[r2SCAN with HSE06 band edges] β-MgMoO4, O_i defect, defect formation energy minimized over growth conditions (remark: further charges may be stable): defect formation enthalpy with the Fermi energy at midgap = 2.71 eV